Calculated properties

* a-InGaZnO4 (low density, 4.75 g/cc), Zn atom (bonded to 5 O at 1.95 to 2.13 Å), defect-free, melt-quenched sample 1: HSE06 on r²SCAN geometries (remark: such values missed their lab check; a learned potential made the glass) ⁶⁷Zn NMR quadrupolar coupling parameter C_Q 18.8 MHz
* amorphous In-Zn oxide (In:Zn = 1:3), Zn atom (bonded to 4 O; 2.99 Å from the defect) at interstitial H (charge -1; as a hydroxyl; nearest metals Zn at 2.3 Å, Zn at 2.5 Å, Zn at 2.6 Å, In at 2.7 Å and Zn at 3.0 Å): r2SCAN (remark: such values missed their lab check; a learned potential made the glass; it may ionize in a larger cell; metals trap two of the electrons, and in HSE06 such forms are almost never as stable as charge +1) ⁶⁷Zn NMR quadrupolar coupling parameter C_Q 11.1 MHz, ηQ 0.14